Calculated properties

Calculations on MgHf2In3 (Cmmm, orthorhombic) with r²SCAN (remark: metallic, and in good metals electrons carry most of the heat) yield a Pugh ratio (K/G) of 1.65, a longitudinal speed of sound of 4.16 km s⁻¹, a vt of 2.41 km s⁻¹, a vm of 2.67 km s⁻¹, a Debye temperature TD of 287 K and a κph,min of 0.65 W m⁻¹ K⁻¹. Calculations on NiPdO3 (R-3, rhombohedral) with r²SCAN+U yield a Pugh ratio (K/G) of 2.37, a longitudinal speed of sound of 6.75 km s⁻¹, a vt of 3.51 km s⁻¹, a vm of 3.93 km s⁻¹, a Debye temperature TD of 537 K and a κph,min of 1.6 W m⁻¹ K⁻¹. With r²SCAN, we obtain for Ca4P6N12S (I-43m) a Pugh ratio (K/G) of 2.50, a longitudinal speed of sound of 9.00 km s⁻¹, a vt of 4.60 km s⁻¹, a vm of 5.15 km s⁻¹, a Debye temperature TD of 634 K and a κph,min of 1.7 W m⁻¹ K⁻¹. Calculations on SrZrZn4 (P6/mmm, hexagonal) with r²SCAN (remark: metallic, and in good metals electrons carry most of the heat) yield a Pugh ratio (K/G) of 1.58, a longitudinal speed of sound of 4.52 km s⁻¹, a vt of 2.65 km s⁻¹, a vm of 2.94 km s⁻¹, a Debye temperature TD of 318 K and a κph,min of 0.72 W m⁻¹ K⁻¹.